Relaxed structures from a DFT study of the aqueous cleavage of the Ga-N bond of Ga(OH)F(H2O)-NHGa(OH)2(H2O) (a cluster model of GaN) by water; 3 further explicit waters, hydrolysis

They can include metastable forms and fragments. Learned potentials proposed many of the starting structures.

The reactants' complex (1 F, 2 Ga, 16 H, 1 N and 9 O atoms, singlet), relaxed in B3LYP-D4 in a continuum of water:
29
pbc="F F F"
O -1.486 0.227 2.606
Ga -0.043 0.102 1.464
O 1.659 0.352 2.109
O -0.147 -1.652 0.675
N -0.348 1.437 0.071
Ga 0.228 1.052 -1.768
O 1.914 0.312 -1.847
O -1.086 0.008 -2.54
F 0.255 2.687 -2.606
O 3.421 1.263 0.278
O -2.265 -1.639 -0.775
O -3.677 -0.103 1.029
O 1.791 -2.175 -0.959
H -1.451 -0.409 3.335
H 1.97 -0.369 2.677
H 0.637 -1.895 0.073
H -0.997 -1.737 0.104
H 0.108 2.309 0.363
H 2.497 0.718 -1.163
H -0.798 -0.411 -3.365
H -1.352 1.65 0.05
H 3.445 2.227 0.375
H 2.803 0.947 0.989
H -2.847 -1.066 -0.218
H -1.899 -1.04 -1.482
H -3.939 0.779 0.726
H -2.923 0.052 1.656
H 2.63 -2.376 -0.516
H 1.9 -1.251 -1.339

The products' complex (1 F, 2 Ga, 16 H, 1 N and 9 O atoms, singlet), relaxed in B3LYP-D4 in a continuum of water:
29
pbc="F F F"
O -1.707 -0.373 2.324
Ga -0.442 -1.466 1.52
O 0.027 -2.991 2.445
O -1.088 -1.726 -0.203
N 1.297 -0.494 1.391
Ga 0.19 1.09 -2.1
O 1.387 1.427 -0.737
O 0.793 -0.224 -3.235
F -0.267 2.621 -2.973
O -1.429 0.54 -1.257
O -2.008 1.875 0.876
O 0.411 3.178 1.083
O 0.923 -2.58 -1.892
H -1.556 -0.272 3.276
H -0.743 -3.548 2.635
H -0.406 -2.145 -0.78
H -1.33 -0.421 -0.852
H 1.5 0.021 2.253
H 2.285 1.602 -1.056
H 1.322 0.19 0.606
H 0.265 -0.285 -4.046
H 2.07 -1.151 1.248
H -1.693 1.127 -0.461
H -1.187 2.403 1.03
H -1.926 1.097 1.492
H 0.846 2.566 0.434
H 0.853 3.009 1.928
H 0.721 -3.311 -2.495
H 0.894 -1.762 -2.454
